MnRu2Co3 in C2/m, #12 / HSE06 / density of electronic states g(E) within roughly 0.2 eV on either side of the Fermi level 0.442 states/eV per atom / spin polarisation near the Fermi level -2.47 % / maximum site-projected spin moment 3.610 Bohr magnetons
Ca5CrNi2O8 in P4/mmm, #123 / PBEsol / atomic volume 12 A^3/atom